DFT results

hexagonal molybdenum ditelluride, nitrogen interstitial | DD-RSH-CAM | distance from the N atom to its nearest neighbour, Mo (charge -1): 2.02 Å